First-principles data

r2SCAN run on an O vacancy near the interface of amorphous Al2O3 on ZnO(11-20), 5.5 Å into the ZnO from interface 1, total charge 0, reaction: the O vacancy + H2 → 2 H on its cations (remark: one path at one site in one model; not checked against measurements) finished: IS energy referenced to the separated reactants, neutral site and gas-phase H2 = 1.74 eV, ΔETS vs. neutral site + H2(g) = 2.19 eV, energy of the reaction-path end point relative to the neutral site and H2 at infinite separation = 0.68 eV
RPBE run on a regular Si-O bond near the interface of amorphous Hf0.5Zr0.5O2 on amorphous SiO2, 1.5 Å into the amorphous SiO2 from interface 1, total charge 0, reaction: Si-O + H2 → Si-H + H-O (remark: one path at one site in one model; not checked against measurements) finished: IS energy referenced to the separated reactants, neutral site and gas-phase H2 = 0.89 eV, ΔETS vs. neutral site + H2(g) = 1.40 eV, energy of the reaction-path end point relative to the neutral site and H2 at infinite separation = 0.86 eV
r2SCAN+rVV10 run on V_O defect in the vicinity of the interface between Al2O3 and the As-terminated (001) surface of In0.5Ga0.5As, 5.2 Å into the amorphous Al2O3 from interface 1, the upper As-terminated (001) face of In0.5Ga0.5As against Al2O3, total charge 0, reaction: the O vacancy + H2 → 2 H on its cations (remark: one path at one site in one model; not checked against measurements) finished: IS energy referenced to the separated reactants, neutral site and gas-phase H2 = 0.42 eV, ΔETS vs. neutral site + H2(g) = 0.84 eV, energy of the reaction-path end point relative to the neutral site and H2 at infinite separation = -0.99 eV
r2SCAN+rVV10 run on regular Si-O bond near the interface of SiO2 on relaxed Si0.25Ge0.75(001), 2.1 Å into the amorphous SiO2 from interface 1, total charge 0, reaction: among the atoms of Si-O + H2, a step that breaks Si-O and H-H and forms Si-H and O-H (remark: one path at one site in one model; not checked against measurements) finished: IS energy referenced to the separated reactants, neutral site and gas-phase H2 = -0.10 eV, energy of the reaction-path end point relative to the neutral site and H2 at infinite separation = 1.81 eV
HSE06 run on regular Si-O bond near the interface of HfO2/SiO2 on Si0.75Ge0.25(001) strained to Si, 1.7 Å into the amorphous SiO2 from interface 1, the upper (001) face of Si0.75Ge0.25 against SiO2, total charge 0, reaction: among the atoms of Si-O + H2, a step that breaks Hf-H and H-H and forms O-H and Si-H (remark: one path at one site in one model; not checked against measurements) finished: IS energy referenced to the separated reactants, neutral site and gas-phase H2 = -0.20 eV, energy of the reaction-path end point relative to the neutral site and H2 at infinite separation = 1.74 eV